Simulation summary

[HSE06 on r2SCAN geometries] non-crystalline In-Zn oxide of metal composition In:Zn = 2:1, In atom (bonded to 5 O at 2.09 to 2.24 Å), pristine, quenched model 5 (remark: such values missed their lab check, which had only other elements; a learned potential made the glass): quadrupole coupling constant C_Q of ¹¹⁵In = 198 MHz